DFT results

WMo3C4 (P-6m2); r²SCAN+D3(BJ)-ATM; electronic density of states near the Fermi level (within about 0.2 eV): 0.195 states/eV per atom
Ca1 Na1 Sb1 (#216); r²SCAN; orientation-averaged phonon thermal conductivity at 300 K: 5.106 W/(m·K); isotopically pure lattice thermal conductivity κ_pure at 300 K, averaged over x, y and z: 5.146 W/(m·K)
Hg2 Pb2 Te7 Zn3 (#160); GGA-PBEsol (remark: without LO-TO splitting); maximum zone-center phonon frequency (no LO-TO splitting): 172 cm^-1
Ba2 Se5 Si1 (#8); LDA; V/N: 29 Å^3/atom